* MoRh2Zn (P4/mmm): PBEsol formation energy -0.33 eV atom⁻¹
* AuGaS2 (I-42d): r2SCAN+D4 formation energy -0.50 eV atom⁻¹
* Cu2ZnIn2Se3S2 (Cm): SCAN+rVV10 (remark: doubtful: it includes the strain energy of another functional's geometry) formation energy -0.60 eV atom⁻¹
* RbAuC2 (P4/mmm): PBEsol formation energy 0.27 eV atom⁻¹